First-principles data

When Pca2_1 HfO$_2$:(Y,Sc) with 6.25% Y and 6.25% Sc on the cation sublattice and 3.12% charge-compensating V_O on the O sublattice (cell and ions relaxed to zero stress, single Hf$_{28}$Y$_2$Sc$_2$O$_{62}$ SQS cell, single-domain state, 1 along the long axis, 3 along P measured from the fluorite phase) is calculated with r²SCAN (remark: not checked against measurements), the piezoelectric tensor component e$_{33}$ is -0.95 C/m², the piezoelectric tensor component e$_{31}$ is -1.15 C/m², the piezoelectric tensor component e$_{32}$ is -1.21 C/m², the piezoelectric tensor component e$_{15}$ is -0.10 C/m² and the piezoelectric tensor component e$_{24}$ is 0.57 C/m². We ran r²SCAN on Sb substituting for Si at the (110) twin boundary in MnP-type NiSi (substituting for Si 1.0 Å from the boundary plane, one solute atom per 0.68 nm²) (remark: not checked against measurements) and found that its solute segregation energy, referenced to a substitutional site in bulk NiSi (negative values favour segregation) is 0.36 eV. We ran RPBE//r²SCAN+rVV10 on the ligand transfer F* + SiCl4 → Cl* + SiFCl3, which hands Cl to a top Si atom (originally bonded to 3 N and 1 F) on F/NH-terminated β-Si$_3$N$_4$(0001) (6.0 F/nm², 6.0 NH/nm²) (1.50 nm² surface cell) (remark: r2SCAN+rVV10 missed its lab check on barriers) and found that its ΔE‡ relative to the adsorbed state is 2.94 eV, its relative energy of the transition state, with the separated reactants as zero is 3.18 eV, its E$_a$,rev (from the adsorbed products) is 2.59 eV and its overall barrier including desorption (largest rise from any state to a later one) is 3.18 eV. When Ta adatom on free-standing 1H-MoTe$_2$ monolayer with a Mo monovacancy is calculated with HSE06+rVV10 on r²SCAN+rVV10 geometries (remark: the same calculation in r2SCAN+rVV10 missed its lab check), the binding energy at the most stable site, relative to the free atom (positive = bound) is 12.65 eV, the saddle-point energy for permeation relative to the free atom is -4.94 eV, the energy relative to an adatom on the pristine sheet at its deepest site is -10.24 eV and the relative energy of the pass-through transition state (zero: adatom on pristine sheet) is -2.53 eV. We ran rev-vdW-DF2 on the reaction Al(C2H5)2(Cp)* → Al(C2H5)2* + (Cp)* on Al-terminated RuAl(100) (remark: this method missed its lab check) and found that its forward activation barrier from the adsorbed reactant is 0.43 eV and its saddle-point energy with respect to the gaseous reactant is -1.39 eV. When the dissociation of ZnCl(OAc) into Zn(OAc) and Cl in the gas phase is calculated with PBE0-D3(BJ)//ωB97X-D3(BJ) (remark: not checked against measurements), the bond dissociation energy (BDE) at 0 K is 4.38 eV. We ran r²SCAN on cubic W (tungsten) (Im-3m, No. 229) (under [100] uniaxial tensile stress) and found that its E$_{strain}$ at tensile strain ε = 15% is 314.2 meV per atom, its E$_{strain}$ at tensile strain ε = 17.5% is 387.2 meV per atom and its E$_{strain}$ at tensile strain ε = 20% is 455.9 meV per atom. When the Au_3 cluster on a 1T-HfS$_2$ monolayer (most stable configuration found, no reaction with the surface) is calculated with r²SCAN+rVV10 (remark: this method missed its lab check), the formation energy per metal atom (reference: bulk metal) is 1.58 eV and the energy released per atom on forming the adsorbed cluster from free gas-phase atoms (positive if exothermic) is 2.24 eV. We ran LDA on (Be, Sn)-codoped w-GaN with Be on 16.7% and Sn on 16.7% of cation sites (zero stress, one Ga$_{32}$Be$_8$Sn$_8$N$_{48}$ special quasirandom structure (SQS), single-domain) (remark: the same calculation in r2SCAN+rVV10 missed its lab check) and found that its piezoelectric tensor component d$_{33}$ is 3.6 pm/V, its piezoelectric tensor component d$_{31}$ is -1.8 pm/V, its piezoelectric tensor component d$_{15}$ is -3.5 pm/V and its effective piezoelectric coefficient d33,f of a clamped film along c is 2.58 pm/V. We ran scalar-relativistic r²SCAN on the oxygen–palladium neutral-atom pair in isolation (lowest-energy state found, separate α and β spatial orbitals) and found that its expectation value of S² at a separation of 0.5 Å is 2.04, its expectation value of S² at a separation of 0.6 Å is 2.04, its expectation value of S² at a separation of 0.7 Å is 2.03, its expectation value of S² at a separation of 0.8 Å is 2.01, its expectation value of S² at a separation of 0.9 Å is 2.00 and its expectation value of S² at a separation of 1 Å is 2.00. We ran rev-vdW-DF2 on r²SCAN+rVV10 geometries on one CO2 molecule in a-Si:H (10% H, H$_{12}$Si$_{108}$ cell) (at the minimum-energy site of one simulation cell, centre 2.8 Å from the closest atom of the guest-free glass, closest contact O···Si = 2.87 Å) (remark: not checked against measurements; a learned potential made the glass; for the intact gas, which may also react with the glass) and found that its energy of solution from the gas phase (negative if energetically favourable) is 0.57 eV. We ran transition-state theory on r²SCAN+rVV10 on the reaction O-H* + HfI4 → O-HfI3* + HI at a full inhibitor layer of (dimethylamino)trimethylsilane (bound by SiMe3(NMe2) + H* → SiC3H9* + C2H7N; 2.8 per nm²) on a-SiO$_2$ slab with 4.1 surface OH per nm² (1.45 nm² slab cell, gas phase at 10 Pa) (remark: not checked against measurements; an unconfirmed saddle; one patch of a glass that a learned potential made; the slab has a lower form; with estimated vibrations) and found that its log10 of the net rate per site in s⁻¹ at 150 °C, ignoring competing reactions is -18.7, its log10 of the net rate per site in s⁻¹ at 250 °C, ignoring competing reactions is -15.4 and its log10 of the net rate per site in s⁻¹ at 350 °C, ignoring competing reactions is -13.0. When atomic O adsorbed on Mo(110) precovered with 5.3 Br per nm² (1.12 nm² cell) is calculated with rev-vdW-DF2, the closest O(ads)–Mo(surf) contact is 2.01 Å. When rock salt Al0.75Sc0.25N with compensating vacancies on 4.17% of the cation sites and compensating vacancies on 4.17% of the N sites (zero pressure, one Al$_{34}$Sc$_{12}$N$_{46}$ SQS) is calculated with HSE06 on r²SCAN+rVV10 geometries (remark: the same calculation in r2SCAN+rVV10 missed its lab check), the energy relative to the wurtzite phase is 100.0 meV per formula unit. We ran DD-PBE0 + transition-state theory with r²SCAN prefactors on oxygen vacancy in amorphous In–Ga–Zn–O (In:Ga:Zn = 1:3:6) (independent structural model 8 with 154 atoms) (remark: a learned potential made the glass; not checked against measurements) and found that its base-10 logarithm of the defect diffusivity in cm²/s at 100 °C, Fermi energy at the conduction band edge, with trapping at charge 0 is -28.8, its base-10 logarithm of the defect diffusivity in cm²/s at 200 °C, Fermi energy at the conduction band edge, with trapping at charge 0 is -22.9, its base-10 logarithm of the defect diffusivity in cm²/s at 300 °C, Fermi energy at the conduction band edge, with trapping at charge 0 is -19.1 and its base-10 logarithm of the defect diffusivity in cm²/s at 400 °C, Fermi energy at the conduction band edge, with trapping at charge 0 is -16.4. We ran LAK on r²SCAN geometries on SiGe (F-43m) with Ga replacing 0.926% of the Ge atoms (2.2×10²⁰ cm⁻³) (ordered alloy, neutral dopants in a periodic supercell, undoped r2SCAN lattice parameters, without SOC) (remark: not checked against measurements) and found that its Fermi-surface band velocity as a fraction of the undoped band's, corrected for folding by the dopant superlattice is 0.99, its fraction of spectral weight remaining in the unfolded band at the Fermi surface (FS) is 94 %, its Ga character of the band at the Fermi surface is 1.9 % and its contribution of the replaced host atom to the band at the Fermi surface before doping is 0.5 %. We ran ωB97M-V//ωB97X-D3(BJ) on the reaction AsO$_2$(OH)(g) + e⁻ → AsO$_2$⁺(g) + OH(g) + 2e⁻ (remark: not checked against measurements) and found that its minimum energy thermochemically required for the reaction at 0 K is 13.62 eV. When an O atom (bonded to 1 In and 2 Ga; 3.63 Å from the defect) at an O vacancy (charge 0; the missing O was bonded to 3 In and 1 Ga; nearest metals Ga at 1.8 Å, In at 1.8 Å, In at 2.2 Å, In at 2.5 Å and Ga at 3.3 Å) in amorphous In-Ga mixed oxide with a molar In-to-Ga ratio of 1:1 is calculated with r²SCAN (remark: such values missed their lab check; a learned potential made the glass), the ¹⁷O quadrupole coupling C_Q (eQV_zz/h) is 5.28 MHz and the electric field gradient asymmetry parameter is 0.18. When the aqueous cleavage of the Sb-O bond of Sb(OH)2-OSb(OH)2 (a cluster model of the native oxide of a III-V compound of Sb) by HF2⁻ (3 extra explicit H2O, [etchant] = 1 M, associative pathway) is calculated with r²SCAN-D4/SMD//B3LYP-D4 (remark: this method missed its lab check; no saddle was found, so a constrained structure stands in for it), the free energy at 25 °C of the third activated complex (cleavage of the Sb-O bond) with the separated reactants taken as zero is 8.9 kJ/mol. We ran r²SCAN on oxygen vacancy (V_O) close to the interface between amorphous HfO$_2$ and amorphous In$_3$GaZn$_2$O$_8$ (interface 1, depth 2.9 Å into a-In$_3$GaZn$_2$O$_8$, CN(Ga) = 2, CN(In) = 2, Fermi energy at the a-In$_3$GaZn$_2$O$_8$ VBM, molecular O$_2$ as reference) (remark: one site in one model; not checked against measurements) and found that its defect formation energy E$_f$ for q = 0 is 3.84 eV. When the vapor-phase oxidative addition (OA) step IrCl(CO)₂ + HCl → IrHCl₂(CO)₂ is calculated with PBE0-D3(BJ)//ωB97X-D3(BJ) (remark: the same calculation in ωB97M-V missed its lab check on transition metals' reaction enthalpies), the enthalpy change of the reaction at 298 K is -93.5 kJ/mol. We ran r²SCAN with HSE06 band edges on Mo on Ge's site in GeSi3 (P-4m2) (an ordered alloy, in the growth that favours it most, with chemical potentials relative to the elements of -1.41 eV for Mo and 0 eV for Ge) (remark: not checked against measurements) and found that its energy of formation for net charge 0 with the electron chemical potential at the VBM is 4.17 eV, its energy of formation for net charge -1 with the electron chemical potential at the VBM is 5.07 eV and its E$_{form}$ (E$_F$ at midgap) is 4.17 eV. We ran ωB97M(2) with measured sublimation enthalpies and rev-vdW-DF2's formation energy of the solid on the reaction 3 Rh(CH2CHCH2)(CO)2(g) + 2 Si2H6(g) → Rh3Si4(s) + 3 CH3CHCH2(g) + 6 CO(g) + 9/2 H2(g) (remark: the same calculation in ωB97M-V missed its lab check) and found that its enthalpy of reaction at 298 K is -5.49 eV. We ran HSE06 on r²SCAN+rVV10 geometries on planar-constrained hexagonal h-Al$_{0.75}$Sc$_{0.25}$N doped with Zr on 6.25% of cation sites and charge-balanced by 2.08% cation vacancies (zero pressure, one Al$_{32}$Sc$_{12}$Zr$_3$N$_{48}$ SQS) (remark: this method missed its lab check) and found that its calculated band gap (counting any defect levels) is 2.84 eV. When the gas-phase dissociation iPr-amd → (CH3)2CHNC(CH3)N + iPr (parent molecule: the neutral radical of the N,N'-diisopropylacetamidinato ligand) is calculated with B2GP-PLYP-D3(BJ)//ωB97X-D3(BJ) (remark: not checked against measurements), the bond dissociation energy (BDE) at 0 K is 3.09 eV. We ran LAK on r²SCAN geometries on an O atom (bonded to 1 Ga and 2 Zn; 3.98 Å from the defect) at an O vacancy (charge 0; the missing O was bonded to 2 In and 2 Zn; nearest metals In at 2.1 Å, In at 2.1 Å, Zn at 2.5 Å, Zn at 2.6 Å and Ga at 3.7 Å) in low-density a-InGaZnO$_4$ (ρ = 5.24 g/cm³) (remark: such values missed their lab check; a learned potential made the glass; includes a lasting rearrangement of the glass) and found that its ¹⁷O quadrupole coupling C_Q (eQV_zz/h) is 4.13 MHz. When the reaction Al-O + HF → Al-F + H-O of one molecule with one Al-O bond in amorphous-phase Al$_2$O$_3$ (attack on Al bonded to 4 O, cleaving one typical 1.74 Å bond to O that links 3 Al, at 114° and 116° to that bond) is calculated with r²SCAN+rVV10 (remark: a learned potential made the glass; other bonds change too; the molecule splits at another bond first; the attacked bond doesn't fully break), the ZPE(products) − ZPE(free reactant molecule) − ZPE(empty glass) is 0.13 eV. When N$_2$* on Rh(211) is calculated with detailed balance with unit sticking on r²SCAN+rVV10//rev-vdW-DF2 (remark: the same calculation in rev-vdW-DF2 missed its lab check on binding energies; the slab's lower magnetic state isn't used), the log10(k$_{des}$/s⁻¹) at 200 °C is 5.6, the log10(k$_{des}$/s⁻¹) at 300 °C is 7.2 and the log10(k$_{des}$/s⁻¹) at 400 °C is 8.3. We ran PBEsol on amorphous solid Ir$_{35}$Si$_{65}$ (melt-quench model) (remark: a learned potential made the glass) and found that its d$_{min}$(Ir–Ir) is 2.69 Å, its shortest Ir–Si nearest-neighbor distance is 2.26 Å and its d$_{min}$(Si–Si) is 2.27 Å. We ran RPBE//rev-vdW-DF2 on the reaction CH3NH2* → CH3* + NH2* on Ru(0001) (remark: not checked against measurements) and found that its reaction energy with each species adsorbed separately is -0.12 eV. We ran ωB97M-V//ωB97X-D3(BJ) on the gas-phase dissociative electron attachment e⁻ + RuHF3 → RuHF2 + F⁻ (remark: not checked against measurements; a ground state's spin is unsure) and found that its minimum energy thermochemically required for the reaction at 0 K is -0.14 eV. We ran optB88-vdW//rev-vdW-DF2 on Al(MeCp)I2 adsorbed on Al/Sc-terminated Al3Sc(111) (remark: the same calculation in rev-vdW-DF2 missed its lab check) and found that its adsorption energy (negative values indicate binding) is -2.58 eV and its energy of formation from Al(s), CH$_4$(g), HI(g) and H$_2$(g) is 1.55 eV.